First-principles data

Within rev-vdW-DF2, tBuNH2 adsorbed on bare cubic TaN(100), distorted (coverage 0.65 per nm², intact) (remark: the same calculation in r2SCAN+rVV10 missed its lab check; the thin slab distorts; the surface is metastable, as it has a lower form) is found to have an adsorption energy, defined as E(adsorbate/surface) − E(surface) − E(free adsorbate) of -1.48 eV.